First-principles data

At the rVV10 level, rhombohedral C [R-3m, rhombohedral] (+3.6% uniaxial strain parallel to [0001]) (remark: doubtful: the k-mesh, or the interpolation on it, may be too coarse; without LO-TO splitting) shows a top optical phonon of 1550 cm-1. When unstrained C (diamond, Fd-3m) is measured, the highest zone-centre phonon is 1332 cm⁻¹ (single crystal, T2g, Raman). According to PBEsol, cubic SrLu2S4 [Fd-3m, cubic] has a Poisson's ratio (Hill average) of 0.427. According to HSE06, monoclinic Sn5Se6 [C2/m, monoclinic] has a volume of 27.6 Å³/atom. According to r²SCAN+SOC, monoclinic ordered Ga0.5Al0.5BP2 [Pm, monoclinic] has an energy of formation of -0.26 eV/atom. According to HSE06, monoclinic Hg3BiClI2 [Pm, monoclinic] has a volume of 39.2 Å³/atom. According to PET-OMAD-S+D3(BJ) (machine-learned potential), rhombohedral LiSbTe2 [R-3m, rhombohedral] has a shear modulus (Hill average) of 22.25 GPa, a Young's modulus (Hill average) of 56.72 GPa, an elastic constant C11 of 75.00 GPa, an elastic constant C12 of 27.00 GPa, an elastic constant C13 of 30.86 GPa and an elastic constant C33 of 53.77 GPa. According to LDA, trigonal In3Al3PSb5 [P3m1, trigonal] has a volume of 29.2 Å³/atom. According to LDA, BaCaSn2O6 [Imm2] (remark: doubtful: it includes the strain energy of another functional's geometry) has an energy of formation of -2.55 eV/atom. At the PBE0 level, monoclinic Pd2Cl5F3 [Cm, monoclinic] shows a calculated band gap of 2.02 eV. According to PBEsol, orthorhombic Zr4AuCu [Cmmm, orthorhombic] has a lowest optical phonon at the zone centre (negative if imaginary) of 55.13 cm⁻¹. At the HSE06+D3(BJ) level, trigonal Hf2PtSe6 [P-3m1, trigonal] shows an energy of formation of -1.17 eV/atom. According to PBEsol, monoclinic Pb2PtSeS2 [C2/c, monoclinic] has a mean distance from the Pt site to its 6 nearest neighbours of 2.557 Å. At the PBEsol level, cubic ScRhNiZn [F-43m, cubic] shows a phonon-limited resistivity at 300 K of 21.7 μΩ cm. At the PET-OMAD-S (machine-learned potential) level, CuAl [Pmma] shows a bulk modulus of 117 GPa. According to PET-MAD-S 1.6 (machine-learned potential), rhombohedral ordered Mg0.25Cd0.75Se [R3m, rhombohedral] has a mean lattice thermal conductivity at 300 K of 6.137 W/(m K), a lattice thermal conductivity across the c axis at 300 K of 6.886 W/(m K) and a mean lattice thermal conductivity at 300 K with a single isotope of each element of 6.303 W/(m K). According to PBEsol, tetragonal Al2ScSn [P4/mmm, tetragonal] has a density of states within about 0.2 eV of the Fermi level of 0.520 states/eV per atom, a Drude plasma energy (mean over directions) of 6.904 eV, a Drude plasma energy (in the basal plane) of 6.656 eV, a Drude plasma energy (along c) of 7.376 eV, a resistivity times mean free path, ρλ (mean over directions) of 9.246 10⁻¹⁶ Ω m² and a resistivity times mean free path, ρλ (in the basal plane) of 10.11 10⁻¹⁶ Ω m². According to r²SCAN, BaMgTe2 [R3m] has a volume of 34.2 Å³/atom. According to HISS, triclinic GaAlTeSSe [P1, triclinic] has a hole mass (harmonic mean over directions) of 0.774 m_e and an energy of mixing from GaAlS2Se and GaAlTe2Se in the Cm structure of 13.31 meV/atom. At the HSE06 level, InMnGaF6 [P312] (+1.5% biaxial strain in the (0001) plane) shows a net moment of 0.56 μB/atom. At the Stillinger-Weber (force field) level, tetragonal ordered Hg0.75Zn0.25Te [I-42m, tetragonal] shows an elastic constant C44 of 18.89 GPa, a Poisson's ratio (Hill average) of 0.343, a longitudinal speed of sound in a polycrystal of 2.944 km/s, a transverse speed of sound in a polycrystal of 1.440 km/s and an elastic Debye temperature of 151.2 K. According to r²SCAN, trigonal Sn5Si7 [P3m1, trigonal] (remark: without LO-TO splitting) has a top optical phonon of 456 cm-1. At the LDA level, tetragonal VIr2Zn [P4/mmm, tetragonal] (P = 8 GPa) shows a volume of 12.9 Å³/atom. At the HSE06+D3(BJ) level, rhombohedral Mg3AlGaSe6 [R3m, rhombohedral] (+1.5% uniaxial strain parallel to [1-100]) shows a calculated band gap of 0.60 eV. According to HSE06, trigonal Sc2S [P-3m1, trigonal] has a density of states within about 0.2 eV of the Fermi level of 0.795 states/eV per atom and a mean Fermi velocity of 3.147 10⁵ m/s.